## hydroxylated α-cristobalite SiO<sub>2</sub>(101) (single silanols, 4.9 OH/nm²), band of the rock of CH3 bonded to C (mixed with the wag of CH2 bonded to C and Si; one mode per cell) at the reacting site after the step O-H* + Si(nPr)(OMe)3 → O-Si(nPr)(OMe)2* + MeOH, 1.6 nm² cell
DFT-PBEsol results
remark: not checked against measurements; the product may have lower forms
infrared intensity (per cell, field normal to the surface): 0.3 km/mol